Calculated properties

## clean α-Al$_{2}$O$_{3}$(0001) surface
HSE06 ΔSCF on r2SCAN+rVV10 geometries results
remark: its calibration, in a metal, may not carry over
BE(Al 2p3/2) relative to E$_{vac}$ for interior atoms ~3 Å beneath the surface (single-line experimental calibration): 78.57 eV

## clean RuAl(110), surface Al atom (bonded to 6 Ru and 3 Al, and to O of the adsorbate; 0.1 Å above the adsorbate-free surface's top heavy atom) beside reacted Si(OEt)4 (split into C6H15O3Si (on Al and Ru) and C2H5O (on Al and Ru)), adsorbed at a surface density of 1.00 × 10¹⁴ per cm²
PBEsol ΔSCF on r2SCAN+rVV10 geometries results
remark: its lab check passed, but had no case like this; its calibration, in a metal, may not carry over; other products may be lower
Al 2p3/2 core-electron binding energy (CEBE) from E$_{F}$ on a scale anchored to one measured line: 72.21 eV

## bare NiAl(110), surface Al atom (bonded to 6 Ni and 2 Al, and to N of the adsorbate; 0.3 Å above the adsorbate-free surface's top heavy atom; one of 2 alike) beside intact adsorbed Al(NMe2)3, coverage 1.08 per nm²
PBEsol ΔSCF on r2SCAN+rVV10 geometries results
remark: its lab check passed, but had no case like this; its calibration, in a metal, may not carry over
Al 2p3/2 core-electron binding energy (CEBE) from E$_{F}$ on a scale anchored to one measured line: 72.73 eV